CaH2CdO2Cl2 [P3m1], neutral Ca-on-Cd antisite, 32-atom cell / hybrid DFT (HSE06) / calculated max. energy gap near EF: 5.112 eV / calculated highest occupied to lowest unoccupied eigenvalue gap: 5.112 eV
B11 TiAu(100) surface [P4/nmm], slab thickness = 5.0 Å / hybrid DFT (HSE06) / work function Φ: 3.75 eV
HfTi2SiO8 [Cmm2], neutral V_{O} (next to 1 Hf and 2 Ti), 48-site supercell, all Δμ = 0 relative to the elemental phases / DFT (r2SCAN) (remark: doubtful: the cell isn't fully relaxed) / ΔEf: 5.96 eV
Au2In2SnSb [P-4m2], Bi substituting for Sb, 1 in 4 / hybrid DFT (HSE06) / substitution energy E_sub: 0.00 eV
Na2ThF6 [P-31m] / DFT (r2SCAN) / cell volume per atom: 15.5 A^3/atom
VBr2 [P-3m1], neutral Br vacancy, 27-atom cell / HISS (remark: not the ground state) / calculated max. energy gap near EF: 2.300 eV / calculated highest occupied to lowest unoccupied eigenvalue gap: 2.300 eV / net spin magnetization integrated over the cell: 28 Bohr magnetons / maximum spin magnetic moment on a single atom: 2.838 Bohr magnetons
Ti2NbSi2 [P4/mbm], neutral Nb-on-Ti antisite, 30-atom cell / DFT (r2SCAN) / N(E) within ~0.4 eV of EF: 0.440 states/eV per atom
lithium niobate-type MgTiO3, P_{Mg}, 1 of 8 replaced / DFT (r2SCAN) / lattice parameter a: 5.112 angstrom / c-axis lattice parameter: 13.80 angstrom / average nearest-neighbor distance at the 6-coordinate dopant site: 2.081 angstrom / volume change per atom: 2.154 %